DFT results

## Nb₅Cu₄Si₄(1 1 0) (space group I4/m, no. 87)
r²SCAN results
work function: 4.2 eV

## Fe₂Co₃Si (space group P3̄m1, no. 164)
r²SCAN results
volume: 11 Å³/atom

## stannite Cu₂ZnGeTe₄
r2SCAN+rVV10 results
volume: 27 Å³/atom

## BaAgSeF (space group P4/nmm, no. 129)
AFQMC on cohesion (with the RPA's size correction) results
cohesive energy by AFQMC: 4.308 eV per atom
share of the cohesive energy that comes from correlation: 34 %

## ordered ZnSe₀.₇₅S₀.₂₅(0 0 1) (space group I4̄2m, no. 121)
r²SCAN results
surface energy: 0.6 J/m2

## V₂SiO₄ (space group Fd3̄m, no. 227)
G0W0@HSE06 results
least direct gap within one spin by G0W0 from HSE06: 3.55 eV
splitting of the conduction edge between the spins by G0W0 from HSE06: 0.00 eV
band gap by G0W0 from HSE06: 3.55 eV
splitting of the valence edge between the spins by G0W0 from HSE06: 0.00 eV

## Bi₂TeS₂ (space group R3m, no. 160)
r2SCAN+rVV10 results
volume: 29 Å³/atom

## CaAu (space group Cmcm, no. 63)
r²SCAN results
energy of formation: -0.8 eV/atom

## Mg₂Pd₅ (space group C2/m, no. 12)
r²SCAN results
calculated band gap: 0.0 eV

## BaGaSi5O2N7 (space group P1), (101) surface
r²SCAN results
surface energy: 2.0 J/m2

## BaMg₂S₃ (space group Immm, no. 71)
diffusion Monte Carlo on cohesion (with LDA's fixed nodes) results
cohesive energy by diffusion Monte Carlo: 4.23 eV per atom

## Sm2Zr2O7 (space group Fd-3m)
derived from DFT (r2SCAN) results
remark: 4f levels left out
band gap of the r2SCAN run from which G0W0 starts: 3.89 eV

## tricalcium tellurate(0 0 1) (space group P2₁/c, no. 14)
r2SCAN+rVV10 results
surface energy: 1.5 J/m2

## ThNi₅P₂(1 1 0) (space group Immm, no. 71), spin-paired calculation
GGA-PBEsol results
surface energy: 1.7 J/m2

## ScGaTe₃ (space group Cmc2₁, no. 36)
r2SCAN+rVV10 results
net moment: 0.0 μB/atom

## Sn3Te4 (space group R-3m)
optB86b-vdW results
density: 6.43 g/cm³
energy above competing phases: 23 meV/atom
states at Fermi level: 0.55 per eV per atom